Calculated properties

Within AM05, Hf3Ni2Si3 (Cmcm) (+2% biaxial strain in the (001) plane) is found to have a N(E) within ~0.4 eV of E_F of 0.485 states/eV per atom.
Na3LiCl3I (R3m) (+1% biaxial strain in the (0001) plane) was studied in GGA-PBEsol, where its m_e* equals 0.38 m_0.
Within r2SCAN+rVV10, ZrN (No. 187) is found to have a N(E) within ~0.2 eV of E_F of 0.751 states/eV per atom.
ordered NaTa0.5Nb0.5O3 (No. 146) ((0001) in-plane biaxial strain of -0.75%) was studied in GGA-PBE, where its computed direct band gap equals 4.327 eV.
ZrGe2N4 (No. 160) was studied in GLLB-SC (remark: doubtful), where its hole conductivity effective mass (directional harmonic mean) equals 0.646 m_0.
Within PET-OMAD-S (machine-learned potential), ZnN2H4S (No. 4) is found to have a formation energy per atom of -0.38 eV per atom.
Within AM05, LiPbTiH6 (P4/nmm) is found to have a computed energy band gap of 0.00 eV.
TlPb2 (No. 191) was studied in GGA-PBE (remark: doubtful: differences from other cells or methods may come from unequal k-meshes, smearings or other settings; without LO-TO splitting), where its maximum zone-center phonon frequency (no LO-TO splitting) equals 76 cm⁻¹.
Within GGA-PBEsol, CdSiP2 (No. 160) is found to have a N(E) within ~0.2 eV of E_F of 0.280 states/eV per atom and a mean Fermi speed of 3.703 10⁵ m/s.
Within r²SCAN, ordered Sc0.25Ga0.25Al0.5N (No. 6) (+4.5% biaxial (010) strain at constant perpendicular cell length) is found to have an ε(0) of 11.3.
Within PET-MAD-S 1.6 (machine-learned potential), Ga2AlPAs2 (I-4m2) (remark: without LO-TO splitting) is found to have a maximum zone-center phonon frequency (no LO-TO splitting) of 387 cm⁻¹.
Within SevenNet-l3i5 (machine-learned potential), ordered Mg0.5Cd0.25Zn0.25O (No. 123) is found to have an arithmetic mean of the Voigt and Reuss shear moduli of 68.09 GPa, a polycrystalline Young's modulus (Hill) of 178.6 GPa, an elastic constant C11 of 234.1 GPa, an elastic constant C12 of 121.1 GPa, an elastic constant C13 of 117.6 GPa and an elastic constant C33 of 241.5 GPa.